Calculated properties

HoFe2Ge2 (space group I4/mmm), (103) surface | r2SCAN | r2SCAN-calculated energy of nondissociative adsorption of H<sub>2</sub>O -0.86 eV
rhombohedral ordered Hf<sub>0.5</sub>Zr<sub>0.5</sub>C (space group R-3m), (10-14) face | r2SCAN | r2SCAN-calculated energy of nondissociative adsorption of H<sub>2</sub>O -0.70 eV
tetragonal Fe<sub>4</sub>Hf<sub>4</sub>Ge<sub>7</sub> (space group I4/mmm), (100) face | r2SCAN | r2SCAN-calculated energy of nondissociative adsorption of H<sub>2</sub>O -1.19 eV
L12 TiCo3 (space group Pm-3m), (111) surface | r2SCAN | r2SCAN-calculated energy of nondissociative adsorption of H<sub>2</sub>O -0.94 eV
Hf4C3 (space group R-3m), (0001) surface | r2SCAN | r2SCAN-calculated energy of nondissociative adsorption of H<sub>2</sub>O -0.84 eV
Ta4Ru (space group I4/m), (310) surface | r2SCAN | r2SCAN-calculated energy of nondissociative adsorption of H<sub>2</sub>O -0.86 eV
rhombohedral Ir<sub>7</sub>La<sub>2</sub> (space group R-3m), (0001) face | r2SCAN | r2SCAN-calculated energy of nondissociative adsorption of H<sub>2</sub>O -0.81 eV
Hf5N4 (space group R-3m), (10-110) surface | r2SCAN | r2SCAN-calculated energy of nondissociative adsorption of H<sub>2</sub>O -0.97 eV
HfZr4N4 (space group I4/m), (001) surface | r2SCAN | r2SCAN-calculated energy of nondissociative adsorption of H<sub>2</sub>O -0.74 eV
ZrGe2 (space group Cmcm), (010) surface | r2SCAN | r2SCAN-calculated energy of nondissociative adsorption of H<sub>2</sub>O -0.50 eV
monoclinic PtNiGe<sub>2</sub> (space group P2<sub>1</sub>/m), (11-1) face | r2SCAN | r2SCAN-calculated energy of nondissociative adsorption of H<sub>2</sub>O -0.53 eV
hexagonal Ni<sub>3</sub>Co<sub>3</sub>Fe (space group P6<sub>3</sub>/m), (0001) face | r2SCAN | r2SCAN-calculated energy of nondissociative adsorption of H<sub>2</sub>O -0.49 eV